{"formula": "Ir2O3F", "sg": "Amm2", "xc": "DFT (r2SCAN)", "calculated energy band gap [eV]": 0.00}
{"formula": "BaTi3Ga5", "sg": "P21/m", "xc": "DFT (r2SCAN)", "calculated energy band gap [eV]": 0.00}
{"formula": "SnWO3", "sg": "P4/nmm", "xc": "r²SCAN+rVV10", "calculated energy band gap [eV]": 0.00}
{"formula": "Au2SnS4", "sg": "P-1", "case": "no spin", "xc": "r²SCAN+rVV10", "calculated energy band gap [eV]": 1.29}
{"formula": "Th3Sb3As", "sg": "R3c", "xc": "hybrid DFT (HSE06)", "calculated energy band gap [eV]": 0.22}
{"formula": "ZnAl2Se4", "sg": "Cm", "experiment": "ZnAl2Se4 (I-4): band gap = 3.5 eV (single crystal, 298 K)", "xc": "DD-r²SCANH with spin-orbit coupling", "calculated energy band gap [eV]": 3.82}
{"formula": "Ni2GaAlS5", "sg": "C2/m", "xc": "r²SCAN+rVV10", "calculated energy band gap [eV]": 0.71}
{"formula": "bixbyite In2O3", "experiment": "band gap = 2.8 eV (indirect)", "xc": "r²SCANh", "calculated energy band gap [eV]": 2.49}